DFT results

unsupported (001) thin film of brookite-phase TiO2 with 6 cation layers, H2O adsorbed on both surfaces at 1 per 50 Å² each, indexed to lattice parameters 9.2, 5.4 and 5.1 Å by one-shot HSE06 on r2SCAN+rVV10 orbitals and geometries (remark: not checked against measurements; sensitive to the arrangement of H; one-shot gaps come out too wide in this compound; the k-mesh can miss a band edge) → average electron affinity (EA) of the top and bottom surfaces 4.00 eV, computed energy band gap (counting any surface states) 4.3 eV
dissociative electron capture by gaseous YCl3(NH3) to form the YCl3⁻ anion and neutral NH3 by CCSD(T)//ωB97X-D3(BJ) (remark: not checked against measurements) → thermodynamic threshold energy at 0 K -0.06 eV
alpha-Al2O3, As(i) center by HSE06 (remark: a lower state may be missing; the host's gap may be too narrow; this method missed its lab check) → (+3/+1) charge transition level above the VBM 4.26 eV, (+3/+1) charge transition level below the CBM 3.85 eV, (+1/-1) charge transition level above the VBM 5.74 eV, (+1/-1) charge transition level below the CBM 2.37 eV
atomic Cl adsorbed on Si-terminated ZrSi2(021) (axes c < a < b) by optB88-vdW//rev-vdW-DF2 (remark: the same calculation in rev-vdW-DF2 missed its lab check) → ΔE_ads (negative for stable adsorption) -3.90 eV, formation energy relative to HCl(g) and H2(g) -1.70 eV
amorphous oxide of Ga and Zn in the atomic ratio 1:1, Zn atom (bonded to 5 O; to 4 O without the defect; 3.53 Å from the defect) at interstitial H (charge -1; as a hydroxyl; nearest metals Zn at 2.5 Å, Ga at 2.6 Å, Zn at 2.6 Å, Zn at 2.6 Å and Zn at 2.6 Å) by LAK on r2SCAN geometries (remark: such values missed their lab check; a learned potential made the glass; it may ionize in a larger cell; metals trap two of the electrons, and in HSE06 such forms are almost never as stable as charge +1; includes a lasting rearrangement of the glass) → QCC C_Q for Zn-67 14.8 MHz
wurtzite Al0.67Sc0.33N co-doped with Be on 8.33% of cation sites and O on 8.33% of anion sites, zero external stress, single Al28Sc16Be4N44O4 SQS cell, concerted ferroelectric switching via layered hexagonal geometry by r²SCAN (remark: not checked against measurements) → polarization switching barrier 101.1 meV per formula unit, energy of the switched state relative to the initial state, with the dopant sites unchanged 5.9 meV per formula unit, spontaneous polarisation along c, taken as half the switched charge 104.4 μC cm⁻²
SiMe3(NMe2) adsorbed on bare AlN(10-10), coverage 1.08 per nm², reacted: split into SiC4H12N (on Al and N) and CH3 (on Al), 1 Si-C bond opened by RPBE-D3//r2SCAN+rVV10 (remark: not checked against measurements; other products may be lower) → energy change on reactive adsorption of the gas-phase molecule (negative if exothermic) -3.50 eV
unsupported 6-cation-layer ZrO2 (101) slab cleaved from the tetragonal P42/nmc phase, bare slab with 1 Sr replacing surface-layer Zr and 1 oxygen vacancy per 45 Å² in-plane cell, indices in the 3.6 × 3.6 × 5.2 Å basis by one-shot HSE06 on r2SCAN+rVV10 orbitals and geometries (remark: not checked against measurements) → solution energy relative to rock-salt SrO and monoclinic ZrO2 -1.907 eV per Sr
InGaZnO4 [P2/m], (Li(Zn)–F(O)) defect complex, Ga and Zn ordered in rows, charge +1, spin 1/2, on the O site with 3 In and 1 Zn at a mean 2.12 Å, about Cs symmetry, nucleus: Zn with 4 O at 1.93 to 1.98 Å, 2.53 Å from the atom with the most spin by HSE06 → zinc-67 nuclear quadrupole coupling constant (NQCC) -7.54 MHz, asymmetry of the EFG tensor 0.46, local spin population from Voronoi analysis 0.009 electrons, s-orbital spin population in the atom's PAW sphere -0.005 electrons, PAW-sphere p spin population of the atom -0.006 electrons, d contribution to the site's PAW-sphere spin magnetisation 0.020 electrons
SiF3* ⟶ SiF2* + F* at the Si-terminated (011) facet of RhSi (MnP structure type, lattice constants b < a < c) by r2SCAN+rVV10//rev-vdW-DF2 (remark: the same calculation in rev-vdW-DF2 missed its lab check) → activation energy from the adsorbed reactant 0.16 eV
a-In-Ga-Zn-O (In:Ga:Zn = 5:1:3) containing an O_i defect, at a site where it rests at charge 0 as a peroxide ion, with O bonded to Ga at 1.92 Å, In at 2.46 Å, In at 2.61 Å, and O bonded to Zn at 2.11 Å, In at 2.15 Å by DD-PBE0 (remark: a learned potential made the glass; not checked against measurements, and a related check on crystals missed; one site in one model) → (0/-2) charge transition level below the CBM 1.08 eV, (0/-2) charge transition level above the VBM 1.71 eV
ZnSe [F-43m], antiphase domain boundary on (110), with in-plane displacement from the ideal configuration, normal strain ε_⊥ = +3%, including work against constant σ_⊥, fault repeat distance 31 Å by r²SCAN (remark: not checked against measurements) → computed reference band gap, defect-free bulk 1.677 eV
[Cu(OH)3(H2O)] = [Cu(OH)4]⁻ + H⁺ in aqueous solution by ωB97M-V/SMD//B3LYP-D4 with 12 explicit outer waters plus a DLPNO-CCSD(T) correction found without them (remark: the same calculation in ωB97M-V/SMD missed its lab check; the method's mean absolute error on like measurements is 1.9 log units; a large T1 diagnostic) → dissociation constant (pKa, 25 °C) 6.1
gaseous In(allyl)Me, name: (allyl)(methyl)indium by PBE0-D3(BJ)//ωB97X-D3(BJ) (remark: not checked against measurements) → vertical ionization potential 6.68 eV, adiabatic ionization potential 5.90 eV, vertical EA 1.06 eV
MoOCl4 adsorbate on the clean (111) surface of copper, non-dissociative adsorption, θ = 1.14 nm⁻² by vdW-DF2 (remark: the same calculation in r2SCAN+rVV10 missed its lab check; at best metastable, as a reacted form is lower in r2SCAN+rVV10) → binding energy to the surface (negative if bound) -1.70 eV
bare Mo(110) versus amorphous SiO2 with 4.1 OH per nm², initial uptake of MoOCl4 after the inhibitor butanal (100 Pa; a layer with a one-molecule gap in each cell wherever it stays), precursor at 10 Pa by transition-state theory on optB88-vdW//r2SCAN+rVV10 (no better than guessing on published processes) (remark: r2SCAN+rVV10 missed its lab check on sticking probabilities; first steps on ideal surfaces, not a film's selectivity; one patch of a glass that a learned potential made; the limits are for a further step that takes 1 s or no time; the slab has a lower form; this approach missed its lab check on selectivity; uptake on Mo(110) is rough) → log10 uptake-rate ratio, Mo(110) over SiO2, at 400 °C (lower bound) -2.6, log10 uptake-rate ratio, Mo(110) over SiO2, at 550 °C (lower bound) -4.4, upper limit of log10 of the uptake rate on Mo(110) over that on SiO2 at 400 °C 1.9, upper limit of log10 of the uptake rate on Mo(110) over that on SiO2 at 550 °C 2.4
Al(Me-amd) adsorbed on Ir(111), Me-amd: N,N'-dimethylacetamidinate by RPBE//rev-vdW-DF2 (remark: the same calculation in rev-vdW-DF2 missed its lab check) → energy of formation from Al(s), CH4(g), NH3(g) and H2(g) 2.72 eV
gaseous Si(NMe2)4, name: tetrakis(dimethylamino)silane by ωB97X-D3(BJ) → Hirshfeld charge on Si 0.46 e, Hirshfeld partial charge on each N(CH3)2 ligand -0.12 e
gaseous TiCl3Br⁺, doublet, cation of: bromotrichlorotitanium by ωB97X-D3(BJ) → maximum Hirshfeld atomic spin population for Cl 0.31, Hirshfeld spin population on the Br atom 0.71
pristine W(110), methanethiol adsorbed, 1.13 nm² supercell by optB88-vdW//r2SCAN+rVV10 (remark: not checked against measurements) → E_ads of the molecule (negative = bound) -1.55 eV
amorphous HfO2 surface bearing 6.7 OH groups per nm², reaction O-H* + Hf(NMe2)4 → O-Hf(NMe2)3* + HNMe2 (Hf(NMe2)4 = tetrakis(dimethylamido)hafnium) at a full inhibitor layer of 2,2,6,6-tetramethyl-3,5-heptanedione (enol) (bound by Hthd + OH* → C11H19O2* + H2O; 1.7 per nm²), 1.19 nm² supercell by HSE06-D3(BJ)//r2SCAN+rVV10 (remark: not checked against measurements; a surface atom is drawn up, over an unknown barrier; one patch of a glass that a learned potential made) → E(adsorbed products) − E(separated reactants) 0.46 eV, reaction energy from the separated reactants to the separated products 0.26 eV
amorphous Ga-Zn oxide (Ga:Zn = 2:1), O atom (bonded to 2 Ga and 1 Zn at 1.83 to 2.16 Å), defect-free, quenched sample 1 by LAK on r2SCAN geometries (remark: such values missed their lab check; a learned potential made the glass) → NQCC C_Q for ¹⁷O 3.58 MHz
non-crystalline In–Ga–Zn oxide with [In]:[Ga]:[Zn] = 1:1:4, In atom (bonded to 5 O; 2.52 Å from the defect) at interstitial H (charge -1; as a hydroxyl; nearest metals Zn at 2.5 Å, In at 2.5 Å, Zn at 2.6 Å, Zn at 2.6 Å and In at 2.7 Å) by HSE06 on r2SCAN geometries (remark: such values missed their lab check, which had only other elements; a learned potential made the glass; it may ionize in a larger cell; metals trap two of the electrons, and in HSE06 such forms are almost never as stable as charge +1; includes a lasting rearrangement of the glass) → C_Q (e²qQ/h) of ¹¹⁵In -93 MHz
monoanion [VO2Cl(OH)]⁻ in water solution, four-coordinate tetrahedral, total spin 0 by ωB97M-V/SMD//B3LYP-D4 with 12 explicit outer waters → total IAO charge of the explicit outer hydration shell -0.18 e
Si adatom on Ni/Si-terminated fluorite NiSi2(331), lowest-energy termination, no surface reconstruction by GGA-PBEsol (remark: not checked against measurements; which defect holds an off-stoichiometry is unsure; this ideal face wouldn't be stable in equilibrium) → E_f,eff (300 °C, stoichiometric bulk reference) 0.23 eV
substitutional Ge on an In site near the amorphous HfO2/amorphous In3GaZn2O8 interface, a-In3GaZn2O8 side of interface 1, d = 3.3 Å by TASK (remark: one site in one model; shallow levels aren't counted) → stable charge q between the valence and conduction band edges of a-In3GaZn2O8 1 e
N(CH3)2 adsorbate layer on the mixed Mo–N termination of β-Mo2N(001), surface cell area 1.08 nm² by r2SCAN+rVV10//rev-vdW-DF2 (remark: not checked against measurements; at best metastable in rev-vdW-DF2; a forced packing, past saturation) → ΔE_f per adsorbate at θ = 7.4 nm⁻² (ref. CH4(g), NH3(g), H2(g)) 2.39 eV
GaBr⁺ formation from gas-phase GaOBr (e⁻ + GaOBr → GaBr⁺ + O + 2e⁻) by CCSD(T)//ωB97X-D3(BJ) (remark: not checked against measurements) → thermodynamic threshold energy at 0 K 12.84 eV
Cd on Ga's site in free-standing monolayer GaSe by HSE06 (remark: a lower bound, as the guest's own compounds aren't counted; not checked against measurements) → E_f(q = 0), Ga-rich, μ_Cd = μ(hcp Cd) 1.28 eV, E_f(q = 0), Se-rich, μ_Cd = μ(hcp Cd) -0.14 eV
the aqueous reaction HBr + In(OH)2(OIn(OH)2(H2O))(H2O) → InBr(OH)2(H2O) + In(OH)3(H2O), undissociated molecules at 1 mol/L in pure water, no explicit solvent by PBE0-D3(BJ)/SMD//B3LYP-D4 (remark: checked against only a few measurements) → ΔG at 25 °C -73.7 kJ mol⁻¹
dissociative electron capture by gaseous InF3(C2H4) to form the InF3⁻ anion and neutral C2H4 by ωB97M-V//ωB97X-D3(BJ) (remark: not checked against measurements) → thermodynamic threshold energy at 0 K -1.70 eV
H at the Ir/TiN coincidence phase boundary with (111) planes facing each other and N-terminated TiN, solute coverage 1 atom per 1.02 nm², 16:13 coincidence cell, 13.9° rotation, TiN strained 0.8% and 0.8% by RPBE (remark: the same calculation in r2SCAN missed its lab check; an idealized interface, with no sites tried inside the TiN) → Δ(2γ_int) per solute atom in the Rice-Wang model, solute on the TiN fracture surface (negative = embrittling) -1.14 eV